Computed values

According to PBE+D3(BJ), an O substitutional on N in beta-GaN (1 out of 16) (remark: doubtful) has a total spin moment per cell of 0.182 μB and a maximum atom-resolved spin moment of 0.010 μB.

According to HSE06@PBE, a P substitutional on N in CuAu-ordered AlGaN2 (1 out of 16) has a computed widest DOS gap near the Fermi level EF of 2.852 eV and a computed energy of the lowest unoccupied state relative to the highest occupied state of 2.852 eV.

At the GGA-PBEsol level, the (11-20) surface of FePd (space group R-3m) (8.1 Å film) (remark: doubtful: it includes the strain energy of another functional's geometry) shows an E_surf of 2.19 J/m².

According to optB86b-vdW, a nanosheet of tetragonal LaOI (space group P4/nmm, #129) (2L) has an electron effective mass of 0.65 m₀.

At the PET-OMAD-S (machine-learned potential) level, rhombohedral In8PN3As4 (space group R3m, #160) shows a bulk modulus K of 69 GPa.

At the GGA-PBE level, monoclinic GaCsTeS (space group Cc, #9) shows a mean separation ⟨d⟩ between sulfur and its 2 closest neighbors of 2.328 Å and a mean separation ⟨d⟩ between tellurium and its 2 closest neighbors of 2.666 Å.

At the GGA-PBE level, the (10-10) face of trigonal Ti2HfN3 (space group P-3m1, #164) (8.0-Å-thick slab) shows an E_surf of 2.50 J/m².

According to HSE06@PBE, the (110) face of tetragonal AgLiF2 (space group I-42d, #122) (3.7-Å-thick slab) has an electron affinity (EA) of 3.19 eV.